First-principles data

With RPBE ΔSCF on r2SCAN+rVV10 geometries, we obtain for a surface Co atom (bonded to 9 Co, and to Cl of the adsorbate; level with the adsorbate-free surface's top heavy atom; one of 8 alike) beside reacted InCl3 (split into In (on Co) and 3 × Cl (on Co)) on clean Co(0001) surface (coverage 1.19 per nm²) (remark: its lab check passed, but had no case like this; other products may be lower; about the mean of a spin-split line) a core-level Co 2p3/2 binding-energy shift (relative to the substrate's own line) of -0.22 eV.